Calculated properties

1. IrAl [Pm3̄m, no. 221], Rh diffusion by exchange with a vacancy, replacing aluminum, with an aluminum-site vacancy as its partner: PBEsol on r2SCAN geometries (remark: not checked against measurements; may not be converged with the cell's size) impurity–vacancy binding energy (positive if attractive) -0.18 eV
2. TiB2 [P6/mmm], Ga migration by the vacancy mechanism, on Ti's site, paired with a vacancy of Ti: DFT-r2SCAN (remark: not checked against measurements; may not be converged with the cell's size) impurity–vacancy binding energy (positive if attractive) 0.19 eV
3. scandium trialuminide (Al₃Sc) [Pm3̄m, no. 221], Zr diffusion by exchange with a vacancy, initial configuration Zr on Al site plus V(Al), ground-state pair has Zr shifted to the Sc site: optB86b-vdW on r2SCAN geometries (remark: not checked against measurements; the host rearranges differently round the pair and the lone vacancy) impurity–vacancy binding energy (positive if attractive) 0.53 eV
4. rhodium silicide (RhSi) [Pnma, no. 62], Cd diffusion by exchange with a vacancy, at a Si lattice site with a paired Si vacancy, cell axes ordered b < a < c: DFT-r2SCAN (remark: not checked against measurements) impurity–vacancy binding energy (positive if attractive) 0.51 eV
5. ScAl [Pm-3m], Ge migration by the vacancy mechanism, starting from Ge on Sc's site and a vacancy of Sc, whose lowest pair has Ge moved to Al's site: optB86b-vdW on r2SCAN geometries (remark: not checked against measurements; the host rearranges differently round the pair and the lone vacancy) impurity–vacancy binding energy (positive if attractive) 0.55 eV
6. vanadium aluminum carbide (V₂AlC) [P6₃/mmc, no. 194], Ta diffusion by exchange with a vacancy, replacing aluminum, with an aluminum-site vacancy as its partner: optB86b-vdW on r2SCAN geometries (remark: not checked against measurements) impurity–vacancy binding energy (positive if attractive) 0.00 eV
7. ZrN [Fm-3m], Ir migration by the vacancy mechanism, on Zr's site, paired with a vacancy of Zr: RPBE on r2SCAN geometries (remark: not checked against measurements) impurity–vacancy binding energy (positive if attractive) 0.11 eV
8. niobium trialuminide (NbAl₃) [I4/mmm, no. 139], Si diffusion by exchange with a vacancy, replacing aluminum, with an aluminum-site vacancy as its partner: optB86b-vdW on r2SCAN geometries (remark: not checked against measurements) impurity–vacancy binding energy (positive if attractive) 0.30 eV
9. zirconium diboride (ZrB₂) [P6/mmm, no. 191], Bi diffusion by exchange with a vacancy, replacing zirconium, with a zirconium-site vacancy as its partner: RPBE on r2SCAN geometries (remark: not checked against measurements; may not be converged with the cell's size) impurity–vacancy binding energy (positive if attractive) 0.50 eV
10. niobium diboride (NbB₂) [P6/mmm, no. 191], Os diffusion by exchange with a vacancy, replacing niobium, with a niobium-site vacancy as its partner: RPBE on r2SCAN geometries (remark: not checked against measurements) impurity–vacancy binding energy (positive if attractive) 0.04 eV
11. titanium monosilicide (TiSi) [Pnma, no. 62], Rh diffusion by exchange with a vacancy, on the Si site, paired with a V_Si, axes b < c < a: DFT-r2SCAN (remark: not checked against measurements) impurity–vacancy binding energy (positive if attractive) 0.32 eV